DFT results

- BaCuSn₃ in I4mm, tetragonal: DFT-r2SCAN density of states within about 0.4 eV of the Fermi level 0.268 states/eV per atom
- scheelite-type BaMoO4 in I41/a: optB86b-vdW calculated band gap 4.1 eV [experiment: optical gap 4.5 eV (scheelite, powder, ball-milled 5 h at 500 rpm, crystallite size 24 nm, UV-Vis absorption)]
- Ca2LaLu in P4mm: DFT-HSE06 (remark: without LO-TO splitting) top optical phonon 152 cm⁻¹
- GaAl₂P₂As in P3m1, trigonal, +2% uniaxial strain along [11-20]: rSCAN volume 21 Å³ per atom
- NiP in Cmcm, orthorhombic: DFT-PBEsol (remark: doubtful: the average over energy may be far from the value at the Fermi level itself, and can even change the other way) density of states within about 0.2 eV of the Fermi level 0.422 states/eV per atom
- Al₄AsBi₃ in R3m, rhombohedral: DFT-r2SCAN lowest optical phonon at the zone centre (negative if imaginary) 32.70 cm⁻¹
- Cd4Zn3S6Se in R3m, at 1 GPa: DFT-HSE06 calculated band gap 1.8 eV
- InPd₂Cu in Fm3̄m, cubic: MACE-MPA-0 (machine-learned potential) energy of formation -0.4 eV per atom
- Sc₂FeRu in P4/mmm, tetragonal: PBEsol+SOC (remark: doubtful: the cell and its end members may not have kept one structure) energy of mixing from ScFe and ScRu in the Pm-3m structure 0.067 meV/atom
- TiHfTaGe6 in P2: DFT-r2SCAN volume 16 Å³ per atom
- Ga2STe2 in Imm2: PET-OMAD-S (machine-learned potential) bulk modulus 25 GPa
- Ti₂HfC in P6₃/mmc, hexagonal: DFT-HSE06 bulk modulus 144 GPa
- Y₃ScCu₄ in P4/mmm, tetragonal: DFT-PBEsol (remark: without LO-TO splitting) top optical phonon 218 cm⁻¹
- Ti4CN3 in R-3m: DFT (LDA) (remark: doubtful: it includes the strain energy of another functional's geometry) energy of formation -1.9 eV per atom
- Cd4ZnS4Se in R3m: PET-MAD-S 1.6 (machine-learned potential) volume 25 Å³ per atom
- β-GaS in P6₃/mmc, hexagonal, -2.25% uniaxial strain along [0001], other dimensions held: HSE06+D3(BJ) calculated band gap 2.2 eV [experiment: unstrained GaS (P63/mmc): band gap 2.5 eV]
- Li2TiI6 in R-3, on the lattice of Li2HfI6: DFT (LDA) (remark: without LO-TO splitting) top optical phonon 292 cm⁻¹
- ScZr₃Al₂ in P4̄m2, tetragonal: DFT-PBEsol resistivity at 300 K 69 μΩ cm
- OsO₂ in P4₂/mnm, tetragonal, +3.6% shear strain between [110] and [001]: DFT-PBEsol (remark: doubtful: the average over energy may be far from the value at the Fermi level itself, and can even change the other way) density of states within about 0.2 eV of the Fermi level 0.514 states/eV per atom
- K5AuO2S in P4/mmm: mBJ (remark: doubtful) hole mass (harmonic mean over directions) 3.663 m_e
- Ga₅AlP₄As₂ in P3m1, trigonal: DFT-r2SCAN lattice constant a 3.904 Å, lattice constant c 19.44 Å, density 4.203 g/cm³, mean distance to the nearest neighbour 2.351 Å
- In₂Ga₄NP₄As in P1, triclinic: DFT-PBEsol volume 20 Å³ per atom
- ScTi₅ in P6̄2m, hexagonal: DFT-HSE06 volume 18 Å³ per atom
- Mo₂AuC in R3̄m, rhombohedral: DFT-PBEsol lowest optical phonon at the zone centre (negative if imaginary) 68.97 cm⁻¹, resistivity from phonons at 300 K (in the basal plane) 34.03 μΩ cm, resistivity from phonons at 300 K (along c) 27.20 μΩ cm, electron-phonon coupling constant λ 0.631, electrons' mean free path at 300 K 3.360 nm
- NiMgGa in Amm2, orthorhombic: r2SCAN+rVV10 density of states within about 0.2 eV of the Fermi level 0.447 states/eV per atom
- Sc3Pt2Al in Immm, -2% biaxial strain in the (001) plane: DFT-r2SCAN volume 19 Å³ per atom
- InAlPAs in R3m, +3% biaxial strain in the (0001) plane: DFT-HSE06 calculated smallest direct gap 1.627 eV
- HfPt₂Ag in I4/mmm, tetragonal: HSEsol (remark: without LO-TO splitting) top optical phonon 181 cm⁻¹
- ordered Cd₀.₇₅Mg₀.₂₅S₀.₂₅Se₀.₇₅ in Pm, monoclinic: TASK calculated band gap 2.6 eV
- thortveitite-type Sc₂Ge₂O₇, +1.5% biaxial strain in the (100) plane, other dimensions held: DSH+SOC calculated band gap 7.7 eV
- La₂Rh in P3̄m1, trigonal: DFT-r2SCAN lowest optical phonon at the zone centre (negative if imaginary) 64.55 cm⁻¹, resistivity from phonons at 300 K (in the basal plane) 68.47 μΩ cm, resistivity from phonons at 300 K (along c) 73.64 μΩ cm, electron-phonon coupling constant λ 1.019, electrons' mean free path at 300 K 2.728 nm
- CuAu-ordered CuInTe2 in P-4m2: MS2 (remark: doubtful: it includes the strain energy of another functional's geometry) energy of formation -0.2 eV per atom [experiment: CuInTe2 (I-42d): formation enthalpy -107.1 kJ/mol]